Computed values

Compound & Space group & System & Theory & Remark & Formation enthalpy [eV] \\
\hline
tetragonal AuPd$_{14}$Zr & P4/mmm, #123 & neutral Zr antisite on the Pd site (ZrPd) (site 5 of 5), 32-atom supercell, referenced to the pure elements & PBEsol & - & -2.89 \\
triclinic TaHfTiSe$_{6}$ & P1, #1 & neutral Se vacancy defect (VSe) (next to 2 Hf and 1 Ta), 36-atom supercell, referenced to the pure elements & rev-vdW-DF2 & doubtful: it includes the strain energy of another functional's geometry & 2.89 \\